We ran one-shot HSE06 on r2SCAN+rVV10 orbitals and geometries on a free-standing (-111) slab of monoclinic (P21/c) Hf0.5Zr0.5O2 with 6 cation layers (Hf and Zr in alternate planes, bare, doped with 1 Sr for Hf and 1 O vacancy per 44 Å² cell, dopants in the outermost cation layer) (remark: the same calculation in r2SCAN+rVV10 missed its lab check) and found that its segregation energy from the film's middle (negative if favorable) is -2.491 eV per Sr.

When a free-standing (100) film of 6 cation layers cut from polar orthorhombic (Pca21) ZrO2 (polar axis c, 1×2 cell, bare, doped with 1 Sr for Zr and 1 O vacancy per 51 Å² cell, dopants in the outermost cation layer) is calculated with LDA on r2SCAN+rVV10 geometries (remark: the same calculation in r2SCAN+rVV10 missed its lab check; the doped film is only metastable with the dopants in the middle), the segregation energy from the film's middle (negative if favorable) is -2.014 eV per Sr.